r2SCAN+U gives NiV11O18 (space group P1) a calculated energy gap of 0.00 eV.
HSE06 predicts that α-zinc dichloride has a calculated energy gap of 5.66 eV.
an optimally tuned hybrid with spin-orbit coupling predicts that LaSnF7 (space group P2_1/c) has a calculated energy gap of 10.90 eV.
GW (G₀W₀@r2SCAN) gives gallia (space group Cc) a calculated energy gap of 4.90 eV. Measurements on Ga2O3 (C2/m) find a band gap of 4.9 eV (bulk).